First-principles data

Compound, Symmetry, System, Theory, Calculated bandgap [eV]
tetragonal Al4GaN5(100) surface, "I-4, tetragonal", film thickness 10.4 Å, HSE06, 1.87